First-principles data

## Po2As2Se (R-3m)
LAK results
remark: doubtful: it includes the strain energy of another functional's geometry
E_f: 0.1 eV per atom

## AuCu2GaS4 (I-42m), -1% biaxial strain in the (001) plane
AM05 results
DOS near EF (about ±0.2 eV): 0.640 states/eV per atom